Calculated properties

ordered AlP₀.₅Sb₀.₅ in R3m, #160 was studied in optB88-vdW, where its atomic volume equals 25.2 Å^3/atom.

Within CAM-B3LYP, MgCd2S3 in P3m1 is found to have an atomic volume of 24.6 Å^3/atom.

SrRhAl4Si2 in P4/mmm was studied in PET-OMat-S (machine-learned potential), where its atomic volume equals 18.8 Å^3/atom.

Within hybrid DFT (HSE06), ZrCuIn intermetallic in P6₃mc, #186 is found to have an atomic volume of 19.1 Å^3/atom.